crystal	theory	remark	result	experimental value
monoclinic ScAl₃N₄(010) [wurtzite (11-20)]/cubic GaAs(110) junction	r2SCAN+rVV10	-	interfacial work of separation 1.08 J/m^2; closest atomic contact across the interface 1.91 angstrom; interface dipole potential step ΔV -1.31 eV	-
face-centered cubic Pt(100)/cubic TaN(100) junction	r2SCAN+rVV10	-	interfacial work of separation 4.51 J/m^2; closest atomic contact across the interface 2.38 angstrom; work function difference (Pt minus TaN) 2.79 eV	-
rock salt-type LiF(001)/Cr(110) interface	r2SCAN+rVV10	this method failed a lab check: a work of adhesion's change between two substrates	interfacial work of separation 0.340 J/m^2; W_adh (upper limit 2 × metal surface energy) 0.344 J/m^2; θc 153 degrees	-
Fm-3m ZrB12(111) on P63/mmc Ti2AlC(0001)	r2SCAN+rVV10	-	interfacial work of separation 8.38 J/m^2; closest atomic contact across the interface 2.38 angstrom; work function difference (ZrB₁₂ minus Ti₂AlC) 1.30 eV	-
C2/m Ca3V2O8(100) on C2/m AlNbO4(20-1)	r2SCAN+rVV10	-	interfacial work of separation 1.48 J/m^2; closest atomic contact across the interface 1.98 angstrom; interface dipole potential step ΔV 0.729 eV	-
hexagonal WC(101̄0)/cubic ZrB₁₂(110) junction	r2SCAN+rVV10	-	interfacial work of separation 4.39 J/m^2; closest atomic contact across the interface 1.58 angstrom; work function difference (WC minus ZrB₁₂) 0.497 eV	-
Au(111) on Al2O3(11−20) (corundum structure)	r2SCAN+rVV10	this method failed a lab check: a work of adhesion's change between two substrates	interfacial work of separation 0.670 J/m^2; W_adh (upper limit 2 × metal surface energy) 0.669 J/m^2; θc 117 degrees	Au on Al2O3: work of adhesion = 0.53 J/m² (polycrystal, sintered at 1000 C in air)
monoclinic As₂Te₃(001)/tetragonal SrS₂(100) junction	r2SCAN+rVV10	-	interfacial work of separation 0.435 J/m^2; closest atomic contact across the interface 2.57 angstrom; interface dipole potential step ΔV 0.404 eV	-
tetragonal TiGa₃(001)/chalcopyrite MgGeP₂(001) junction	r2SCAN+rVV10	this method failed a lab check: work of separation	interfacial work of separation 2.08 J/m^2	-
rhombohedral Bi₄Se₃(0001)/hexagonal C(0001) junction	r2SCAN+rVV10	-	interfacial work of separation 0.300 J/m^2; closest atomic contact across the interface 3.84 angstrom; work function difference (Bi₄Se₃ minus C) 0.112 eV	-
trigonal Pr₂O₃(0001)/tetragonal BaTiO₃(100) junction	r2SCAN+rVV10	-	interfacial work of separation 1.62 J/m^2; closest atomic contact across the interface 1.79 angstrom; interface dipole potential step ΔV -0.650 eV	-
cubic SrTiO₃(100)/C-type Lu₂Si₂O₇(110) junction	r2SCAN+rVV10	-	interfacial work of separation 1.49 J/m^2; closest atomic contact across the interface 2.05 angstrom; interface dipole potential step ΔV 0.0649 eV	-
face-centered cubic Al(111)/tetragonal Ta₂Si(112) junction	r2SCAN+rVV10	-	interfacial work of separation 3.28 J/m^2; closest atomic contact across the interface 2.51 angstrom; work function difference (Al minus Ta₂Si) 0.266 eV	-
cubic CaO(100)/hexagonal ZnO(112̄0) junction, fit 2	r2SCAN+rVV10	-	interfacial work of separation 1.01 J/m^2; closest atomic contact across the interface 2.03 angstrom; interface dipole potential step ΔV -2.19 eV	-
P2/c ZnWO4(111) on P21/c ZrO2(11-1), fit 2	r2SCAN+rVV10	-	interfacial work of separation 1.56 J/m^2; closest atomic contact across the interface 1.95 angstrom; interface dipole potential step ΔV 0.227 eV	-
cubic ZrN(100)/tetragonal Ba₂SnO₄(001) junction	r2SCAN+rVV10	this method failed a lab check: work of separation	interfacial work of separation 0.630 J/m^2	-